Computed values

[r²SCAN+rVV10 shifted to the HSE06 gap] C14H12Br2O6Zn (space group C2/c): nb(589 nm) = 1.82, RI at 589 nm (vibration direction 44° from a) = 1.84, index of refraction at 589 nm for light polarized 29° from the c-axis = 1.87
[r²SCAN shifted to the HSE06 gap] Sr3P6O6N8 (space group P-3): index of refraction at 589 nm for light polarized perpendicular to the c-axis = 1.88, refractive index along the c axis at 589 nm = 1.87
[r²SCAN+U+rVV10 shifted to the HSE06 gap] MnBa2Br6 (space group P21/c): RI at 589 nm (vibration direction 13° from a) = 1.91, index of refraction at 589 nm for light polarized 47° from the c-axis = 1.92, nb(589 nm) = 1.93
[r²SCAN+U shifted to the HSE06 gap] FeO (space group C2/m): index of refraction at 589 nm for light polarized 9° from the c-axis = 2.19, nb(589 nm) = 2.20, refractive index at 589 nm nearly normal to the bc plane = 2.27; vs experiment: FeO (cubic, Fm-3m): refractive index 2.32 (at 589 nm, 298 K)
[r²SCAN+rVV10 shifted to the HSE06 gap] C7H4N3OTl (space group P21/c): RI at 589 nm (vibration direction 13° from a) = 1.80, nb(589 nm) = 2.23, index of refraction at 589 nm for light polarized 25° from the c-axis = 2.23
[r²SCAN+rVV10 shifted to the HSE06 gap] C6H3KN2O4 (space group Cc): RI at 589 nm (vibration direction 41° from a) = 1.46, nb(589 nm) = 1.85, index of refraction at 589 nm for light polarized 43° from the c-axis = 1.85
[r²SCAN shifted to the HSE06 gap] YCsTe3O8 (space group R-3): index of refraction at 589 nm for light polarized perpendicular to the c-axis = 2.04, refractive index along the c axis at 589 nm = 2.03
[r²SCAN+rVV10 shifted to the HSE06 gap] C7H6BFO2 (space group P-1): RI at 589 nm (vibration direction 29° from a) = 1.50, n (λ = 589 nm, E at 31° to b) = 1.86, index of refraction at 589 nm for light polarized 32° from the c-axis = 1.93
[r²SCAN+U shifted to the HSE06 gap] RbIn2MoF8 (space group C2/m): n(589 nm) for E ⊥ bc = 1.64, nb(589 nm) = 1.64, refractive index along the c axis at 589 nm = 2.11
[r²SCAN+rVV10 shifted to the HSE06 gap] O (space group P42/mnm): index of refraction at 589 nm for light polarized perpendicular to the c-axis = 1.50, refractive index along the c axis at 589 nm = 1.47; vs experiment: O2 (solid): refractive index 1.25 (4 K)
[r²SCAN shifted to the HSE06 gap] AgBa2O2F (space group R-3m): index of refraction at 589 nm for light polarized perpendicular to the c-axis = 1.92, refractive index along the c axis at 589 nm = 1.88
[r²SCAN+rVV10 shifted to the HSE06 gap] C11H10CdN2O5 (space group P-1): n (λ = 589 nm, E at 49° to b) = 1.54, RI at 589 nm (vibration direction 44° from a) = 1.90, index of refraction at 589 nm for light polarized 13° from the c-axis = 1.93
[r²SCAN+U shifted to the HSE06 gap] Ac2MgCrO6 (space group P21/c): nb(589 nm) = 2.22, RI at 589 nm (vibration direction 6° from a) = 2.23, n(589 nm) nearly ⊥ ab = 2.36
[r²SCAN shifted to the HSE06 gap] AgCNH2S2 (space group I-42d): index of refraction at 589 nm for light polarized perpendicular to the c-axis = 2.40, refractive index along the c axis at 589 nm = 2.27
[r²SCAN+rVV10 shifted to the HSE06 gap] CuTbSrTe3 (space group Cmcm): na(589 nm) = 3.28, nb(589 nm) = 3.33, refractive index along the c axis at 589 nm = 3.34
[r²SCAN shifted to the HSE06 gap] CuSmBaS3 (space group Cmcm): na(589 nm) = 2.61, nb(589 nm) = 2.51, refractive index along the c axis at 589 nm = 2.60
[r²SCAN shifted to the HSE06 gap] RhLiP2O7 (space group P21): index of refraction at 589 nm for light polarized 49° from the c-axis = 1.78, nb(589 nm) = 1.84, RI at 589 nm (vibration direction 31° from a) = 1.87
[r²SCAN shifted to the HSE06 gap] OsLi2O4 (space group P-1): index of refraction at 589 nm for light polarized 30° from the c-axis = 2.43, n(589 nm, E nearly ⊥ ac) = 2.60, RI at 589 nm (vibration direction 30° from a) = 3.84
[r²SCAN+rVV10 shifted to the HSE06 gap] BeZn2Cl6 (space group C2/c): index of refraction at 589 nm for light polarized 53° from the c-axis = 1.72, nb(589 nm) = 1.74, RI at 589 nm (vibration direction 28° from a) = 1.75
[r²SCAN+rVV10 shifted to the HSE06 gap] C13H17NO3 (space group Cc): RI at 589 nm (vibration direction 50° from a) = 1.55, nb(589 nm) = 1.72, index of refraction at 589 nm for light polarized 25° from the c-axis = 1.75
[r²SCAN shifted to the HSE06 gap + spin-orbit coupling] Pb2AgCl5 (space group C2/c): nb(589 nm) = 2.23, RI at 589 nm (vibration direction 36° from a) = 2.27, index of refraction at 589 nm for light polarized 29° from the c-axis = 2.31
[r²SCAN+rVV10 shifted to the HSE06 gap] C10H17NO (space group P-1): index of refraction at 589 nm for light polarized 32° from the c-axis = 1.58, n (λ = 589 nm, E at 20° to b) = 1.65, RI at 589 nm (vibration direction 30° from a) = 1.98
[r²SCAN shifted to the HSE06 gap] ZnSr2O2Cl2 (space group I4/mmm): index of refraction at 589 nm for light polarized perpendicular to the c-axis = 1.87, refractive index along the c axis at 589 nm = 1.89
[r²SCAN+rVV10 shifted to the HSE06 gap] stannite-type ZnCu2SiTe4: index of refraction at 589 nm for light polarized perpendicular to the c-axis = 3.36, refractive index along the c axis at 589 nm = 3.87